Computed values

At the HSE06 hybrid DFT level, the Na$_{Mg}$–v$_{Mg}$ complex in rocksalt MgO (charge 0, spin 3/2, about Cs symmetry, nucleus: Na with 6 O at 2.21 to 2.25 Å, part of the defect, 2.25 Å from the atom with the most spin) (remark: the isotropic part lacks core polarization) shows a principal ²³Na hyperfine value (smallest in size) of -1.28 MHz, a principal ²³Na hyperfine value (middle in size) of -2.04 MHz and a principal ²³Na hyperfine value (largest in size) of -3.23 MHz.